Relaxed structures from a DFT study of the gas-phase oxidative addition IrCl3 + N2H4 → Ir(NH2)2Cl3

They can include metastable forms and fragments. Learned potentials proposed many of the starting structures.

A free molecule (3 Cl, 4 H, 1 Ir and 2 N atoms, singlet), relaxed in ωB97X-D3(BJ):
10
pbc="F F F"
Ir -0.043 -0.258 -0.4
Cl 0.594 1.641 -1.584
Cl -0.244 -1.456 -2.249
Cl -0.663 -2.056 0.941
N 1.542 -0.194 0.484
H 2.187 0.568 0.313
H 1.714 -0.821 1.262
N -1.462 0.668 0.248
H -1.577 1.649 0.018
H -2.049 0.259 0.967
